DFT results

formula & space group & case & functional & formation enthalpy [eV atom⁻¹] \\
\hline
In2SeS & P63mc & sheet, 1 layer & PBE+D3(BJ) & -0.5 \\